First-principles data

K2SrZn2SeS3 in Cm by DFT (PBEsol) => energy of formation -1.24 eV/atom
AlBiTaNbO8 in P2 by r2SCAN meta-GGA => hole mass (harmonic mean over directions) 1.014 m_e, median energy of the optical transitions 7.147 eV
intermetallic EuIn4 in C2/m, (110) face, 8.8 Å film by HSE06 hybrid DFT => theoretical band gap 0.00 eV
Zr4PtSi in P4/mcc, Ta substituting for Zr, 6.25% Ta by r2SCAN meta-GGA => density of states within about 0.4 eV of the Fermi level 0.889 states/eV per atom
sodium platinum selenide (Na2PtSe2) in Cmc2_1, (100) face, 7.4 Å film by HSE06 hybrid DFT => electron affinity 3.17 eV
AgBiSBr2 in Cmcm, P substituting for S, 1 in 6 by N12 (remark: doubtful: it includes the strain energy of another functional's geometry) => substitution energy 1.21 eV
calcium iridium indium nitride (Ca2IrInN) in P4/mmm, substitutional Ge on the In site (Ge_In), 1 in 6 by HISS => density of states within about 0.4 eV of the Fermi level 0.382 states/eV per atom
ZrNb3CN3 in P3m1, (11-20) face, 4.6 Å film by r2SCAN meta-GGA => surface energy 2.75 J/m2